First-principles data

Crystal, Symmetry, Functional, Result
Mg₂VWO₆, "P2₁/c, monoclinic", r²SCAN+U, formation energy from the elements -2.6 eV/atom
TaV₃Se₈, "R3̄m, rhombohedral", r²SCAN+rVV10, site-resolved magnetic moment (Ta) 0.13 μ_B; site-resolved magnetic moment (V) 1.44 μ_B
La₂NbIr₄Si₃, "P4̄m2, tetragonal", r2SCAN, Ir 5d orbital occupancy per atom 8.0; occupied Ir 5d band center relative to the Fermi level -3.36 eV; Si 3p orbital occupancy per atom 2.8; occupied Si 3p band center relative to the Fermi level -4.00 eV
Ca₂PdAl₇, "P4̄m2, tetragonal", r2SCAN, "plasma frequency 4.20 eV; root-mean-square Fermi velocity 6.80 ×10⁵ m/s; ρ·λ 20.1 ×10⁻¹⁶ Ω m²; ω_p,min 2.17 eV; largest principal plasma frequency 4.91 eV; ρλ product along the best axis 15.1 ×10⁻¹⁶ Ω m²"
Ca₆Au₂N, "P2₁/c, monoclinic", r2SCAN, calculated E_gap 0.0 eV
La2Pt3Ge, Pmm2, r2SCAN, calculated E_g^SOC 0.00 eV
PuFeZn2H8, P-3m1, r2SCAN, saturation magnetization 0.71 T; spin polarization of the density of states at the Fermi level 100 %
ScNi₂Al₂, "P4/nmm, tetragonal", r2SCAN, real relative permittivity (n² − k²) at 633 nm -2.4; Im(ε) at 633 nm 13